First-principles data

When gaseous InCl2(dmp) (name: dichloro(3-dimethylaminopropyl)indium) is calculated with ωB97X-D3(BJ), the Cl–In–Cl interatomic angle is 111 degrees and the Cl–In–N interatomic angle is 102 degrees.